Simulation summary

InGaZnO4 with an amorphous structure, O atom (bonded to 2 In, 1 Ga and 1 Zn; 2.46 Å from the defect) at an O vacancy holding one H (charge -1; as H on metal; the missing O was bonded to 3 In and 1 Ga; nearest metals Ga at 2.0 Å, Ga at 2.2 Å, In at 2.3 Å, In at 2.3 Å and In at 2.9 Å)
functional: r²SCAN
remark: such values missed their lab check; a learned potential made the glass; metals trap two of the electrons, and in HSE06 such forms are almost never as stable as charge +1; includes a lasting rearrangement of the glass
quadrupole coupling C_Q of ¹⁷O: -2.58 MHz
field-gradient asymmetry η: 0.67